First-principles data

WC predicts that Nb3AlC2 (space group P63/mmc) ((0001)-plane biaxial strain: +2%) has a density of states within about 0.4 eV of the Fermi level of 0.357 states/eV per atom.
PBEsol gives ScGaO3 (space group R3c) a volume of 10.6 Å³ per atom.
PBE gives HgMg2STe2 (space group P3m1) a density of 4.766 g/cm³, a mean distance to the nearest neighbour of 2.660 Å, a lattice constant a of 4.456 Å, a lattice constant c of 10.87 Å and a mean distance from the Mg site to its first shell of neighbours of 2.638 Å.
r²SCAN+D3(BJ) gives WMo3S4Te4 (space group Pm) ((001)-plane biaxial strain: +1.5%) a lattice constant a of 6.118 Å, a lattice constant b of 3.380 Å, a lattice constant c of 12.80 Å, a density of 6.998 g/cm³, a mean distance to the nearest neighbour of 2.532 Å and a shortest distance from W to its first shell of neighbours of 2.388 Å.